Simulation summary

crystal	case	theory	remark	result
OCHC(C)CHO(a) → CCCHO(a) + HCO(a) on the iridium (100) surface	-	harmonic transition-state theory on rev-vdW-DF2	this method missed its lab check on barriers	base-10 logarithm of the forward reaction rate constant in s⁻¹ at 200 °C 3.1; base-10 logarithm of the forward reaction rate constant in s⁻¹ at 300 °C 4.7; base-10 logarithm of the forward reaction rate constant in s⁻¹ at 400 °C 5.9; base-10 logarithm of the per-site reverse rate constant in s⁻¹ at 300 °C and unit coverages 3.1
RuCl4* → RuCl3* + Cl* on Ru(0001) precovered with 7.9 NH/nm²	1.02 nm² cell	harmonic transition-state theory on optB88-vdW//rev-vdW-DF2	the same calculation in rev-vdW-DF2 missed its lab check on clean surfaces' barriers; no saddle, and the path may rise further; may be too fast, as any rise to the separated fragments isn't counted	base-10 logarithm of the forward reaction rate constant in s⁻¹ at 200 °C 10.2; base-10 logarithm of the forward reaction rate constant in s⁻¹ at 300 °C 10.8; base-10 logarithm of the forward reaction rate constant in s⁻¹ at 400 °C 11.1; log10 of the reactive sticking coefficient at 300 °C, neglecting site blocking by the layer 0.0
reaction Rh(acac)(CO)2* → Rh(CO)2* + acac* on Rh(211) precovered with 5.6 CH3 per nm²	1.78 nm² cell, acac: acetylacetonate	harmonic transition-state theory on optB88-vdW//rev-vdW-DF2	the same calculation in rev-vdW-DF2 missed its lab check on clean surfaces' barriers; may be too fast, as any rise to the separated fragments isn't counted	base-10 logarithm of the forward reaction rate constant in s⁻¹ at 200 °C 9.7; base-10 logarithm of the forward reaction rate constant in s⁻¹ at 300 °C 10.2; base-10 logarithm of the forward reaction rate constant in s⁻¹ at 400 °C 10.5; log10 of the reactive sticking coefficient at 300 °C, neglecting site blocking by the layer 0.0